First-principles data

When HfCoGe2 in P4/nmm, no. 129 is calculated with DFT (PBEsol), the formation energy is -0.57 eV/atom.
When PtMoTe4 in P-6m2, no. 187 is calculated with hybrid DFT (HSE06) (remark: doubtful: it includes the strain energy of another functional's geometry), the formation energy is -0.20 eV/atom.
When Ba2ScNaO4 in P4/mmm, no. 123 is calculated with DFT (PBEsol), the formation energy is -2.66 eV/atom.
We ran DFT (r2SCAN) on HfFeNiSi2 in I-4m2 and found that its formation energy is -0.60 eV/atom.
We ran revTPSS on Cd2MgSeTe2 in P3m1, no. 156 and found that its formation energy is -0.61 eV/atom.
We ran hybrid DFT (HSE06) on Cu2SnSTeSe in P2_1, no. 4 and found that its formation energy is -0.33 eV/atom.
When Au2Al in C2/m, no. 12 is calculated with hybrid DFT (HSE06), the formation energy is -0.29 eV/atom. As measured, Au2Al (phase not stated) has a formation enthalpy of -25 kcal/mol (298 K).
When Pb3Sn3S4Se2 in P3m1 is calculated with LAK (remark: doubtful: it relaxed to a cell whose proportions differ from the given one's by over 8%), the formation energy is -0.58 eV/atom.
We ran hybrid DFT (HSE06) on BaBeSiO4 in Cm, no. 8 and found that its formation energy is -3.10 eV/atom.
When AlRuGa in Pmmm, no. 47 is calculated with hybrid DFT (HSE06), the formation energy is -0.55 eV/atom.
We ran DFT (r2SCAN) on La2AgAl7 in P4mm, no. 99 and found that its formation energy is -0.44 eV/atom.
When Ca4YScSe6 in C2/m is calculated with WC (remark: doubtful: it includes the strain energy of another functional's geometry), the formation energy is -2.02 eV/atom.
When ScSeF in C2/m is calculated with HSE06+D3(BJ), the formation energy is -2.85 eV/atom.
We ran MACE-MPA-0+D3(BJ) (machine-learned potential) on CsZnCdBO3Cl2 in R3 and found that its formation energy is -1.92 eV/atom.
When B4P2BiSb in P-4m2, no. 115 is calculated with hybrid DFT (HSE06), the formation energy is 0.20 eV/atom.
We ran DFT (r2SCAN) on Au3VSSe3 in R3m, no. 160 and found that its formation energy is -0.29 eV/atom.